First-principles data

amorphous-phase InGaZnO4, Ga atom (with a share of the trapped electrons; neighbours O at 1.89, 1.90 and 1.91 Å; nearest metal Zn at 2.46 Å; 2.65 Å from the defect) at interstitial H (charge -1; as a hydroxyl; nearest metals In at 2.6 Å, Zn at 2.6 Å, Ga at 2.7 Å, In at 2.7 Å and In at 2.7 Å) by r2SCAN ΔSCF (remark: not checked against measurements; a learned potential made the glass; metals trap two of the electrons, and in HSE06 such forms are almost never as stable as charge +1; without the cell's charged background, about 0.2 eV higher per unit of positive charge) → gallium 2p core-level binding energy minus its mean value in the film without defects -0.39 eV
a-In-Zn-O (In:Zn = 1:5) containing an H_i defect by HISS (remark: a learned potential made the glass; not checked against measurements; in r2SCAN it would probably ionise first at some sites; a larger cell would probably lower r2SCAN's barrier at some sites) → standard deviation of the minimum single-jump activation energy across sites (H hopping among metals, charge -1) 0.42 eV
β1-NiZn by RPBE → lattice parameter a 2.7431 angstrom, unit cell dimension c 3.3174 angstrom; vs measured: a = 2.76, c = 3.22 Å (L1_0, small primitive tetragonal cell)
CCCC(a) → CCC(a) + C(a), RuAl(100), Al termination by r2SCAN+rVV10//rev-vdW-DF2 (remark: the same calculation in rev-vdW-DF2 missed its lab check) → activation energy from the adsorbed reactant 2.08 eV
Si(100)-(2×1), with one OH and one H on each dimer, and every OH on the same side of the row, reaction O-H* + SiMe3(NMe2) → O-SiMe3* + HNMe2 (SiMe3(NMe2) = (dimethylamino)trimethylsilane), 1.18 nm² cell, gas at 10 Pa by transition-state theory on rev-vdW-DF2//r2SCAN+rVV10 (remark: this method missed its lab check on sticking probabilities) → log10 of the net rate per site in s⁻¹ at 150 °C, for this reaction in the absence of competing ones -1.0, log10 of the net rate per site in s⁻¹ at 250 °C, for this reaction in the absence of competing ones -1.3, log10 of the net rate per site in s⁻¹ at 350 °C, for this reaction in the absence of competing ones -1.5, log10 of the net rate per site in s⁻¹ at 450 °C, for this reaction in the absence of competing ones -1.6
the reaction HCO* → CO* + H* on Sc/Si-terminated ScSi(010) (axes c < a < b) by r2SCAN+rVV10//rev-vdW-DF2 (remark: the same calculation in rev-vdW-DF2 missed its lab check; the program warned about an electronic state) → activation energy from the adsorbed reactant 0.74 eV
gaseous HfCl4(NH3)⁺, doublet, cation of: amminetetrachlorohafnium by ωB97X-D3(BJ) → distance from the Hf centre to the nearest ligand Cl atom 2.284 angstrom, largest Hf–Cl separation between centre and ligand 2.459 angstrom, Hf–N interatomic distance 2.293 angstrom, smallest chlorine–hafnium–chlorine angle 63 deg, widest angle at hafnium between two Hf–Cl bonds 123 deg, smallest chlorine–hafnium–nitrogen angle 83 deg
an O vacancy near the interface of amorphous Al2O3 on amorphous SiO2, 3.7 Å into the amorphous Al2O3 from interface 1, at a site bonded to 3 Al by HSE06 (remark: one site in one model; includes a wider rearrangement of the stack; not converged with the cell's size; a lower structure may be missing; this method missed its lab check; includes rebonding) → ΔQ (+2/0) 18.5 amu^½ Å
pristine Pt(111), reaction [C2H4O]H* + HfCl4 → [C2H4O]HfCl3* + HCl at a full inhibitor layer of ethanol (bound by EtOH → C2H5O* + ½ H2; 4.2 per nm²), 1.67 nm² cell, gas at 10 Pa by transition-state theory on r2SCAN+rVV10 (remark: not checked against measurements; from a constrained structure, not a true saddle; the reference layer relaxed to a lower form; with estimated vibrations) → Arrhenius parameter Ea for the rate constant from the adsorbed state at 250 °C 1.19 eV, log10 of the pre-exponential factor for the reaction from the adsorbed state in s⁻¹ at 250 °C 13.1, log10 of the forward rate constant from the adsorbed state (s⁻¹) at 250 °C 1.7, log10 of the reaction probability per impingement at T = 250 °C -0.4
reaction RuO(dmpd)* → RuO* + dmpd* on Ru(10-15), dmpd: 2,4-dimethylpentadienyl by harmonic transition-state theory on r2SCAN+rVV10//rev-vdW-DF2 (remark: the same calculation in rev-vdW-DF2 missed its lab check on barriers) → log10(kf/s⁻¹) at 200 °C 10.3, log10(kf/s⁻¹) at 300 °C 10.8, log10(kf/s⁻¹) at 400 °C 11.1, base-10 logarithm of the per-site reverse rate constant in s⁻¹ at 300 °C and unit coverages 2.9
RhCl(CO)2 adsorbed on Rh(111) precovered with 7.9 CO per nm², 1.01 nm² cell by RPBE//rev-vdW-DF2 (remark: the same calculation in rev-vdW-DF2 missed its lab check on clean surfaces; an adsorbed state may be short-lived) → adsorption energy ΔE_ads (exothermic negative) 0.10 eV, weakening of adsorption relative to the clean surface (positive if weaker) 2.02 eV
monoclinic ZrO2 [P21/c], Ge on Zr's site next to interstitial O, in its lowest form at each charge by HSE06 (remark: the supercell may bias an open shell's anisotropy; not checked against measurements) → dΔE_f/dε for (001) in-plane biaxial strain (positive in tension), q = +1, εF = 0 at the VBM 51 meV/%, dE^f/dε under [100] uniaxial tension, charge state +1, EF = EV 58 meV/%
F adlayer on the mixed Al/Rh-terminated RhAl(110) surface, 1.01 nm² cell by RPBE//rev-vdW-DF2 (remark: not checked against measurements; the surface itself rearranges) → average formation energy per adsorbed species at 9.9 per square nanometre, relative to F2 in the gas phase -3.22 eV
the transition state of the gas-phase oxidative addition Ir(EtCp) + CH3OH → IrH(CH3O)(EtCp), singlet path by ωB97X-D3(BJ) → unsigned imaginary frequency νi 1105 cm⁻¹, sum of Hirshfeld charges on the atoms of the first reactant 0.01 e
an O vacancy near the interface of HfO2/SiO2 on Si(001), 0.1 Å into the amorphous HfO2 from interface 2, the first interface of SiO2 with HfO2, at a site bonded to 2 Hf + 1 Si, Fermi level at the VBM of Si, against O2 molecules by HISS (remark: one site in one model; not converged with the cell's size; not checked against measurements) → formation energy of the -1 charge state 7.74 eV
a-Ga-Zn-O (Ga:Zn = 1:1) containing an H_i defect, charge -1, as a hydroxyl whose O is bonded to Zn at 1.88 Å, Zn at 1.98 Å, with the next O 1.61 Å from H by r²SCAN (remark: a learned potential made the glass; this method's wavenumbers just missed their lab check) → harmonic O–H stretch wavenumber 3237 cm⁻¹, r(O–H) 0.986 angstrom, q_Bader(H) 0.60 e